When 2% biaxially tensile-strained free-standing ML 2H-WS₂ containing one P_S defect is calculated with hybrid DFT (HSE06), the favored charge state with the Fermi energy at the gap centre is -1 e, the highest stable charge state is 0.00 e and the most negative stable charge state is -1 e.